DFT results

[hybrid DFT (HSE06)] orthorhombic Cu3AgO4 (#69): calculated electronic band gap = 0.00 eV
[hybrid DFT (HSE06)] hexagonal TiV2 (#194): calculated electronic band gap = 0.00 eV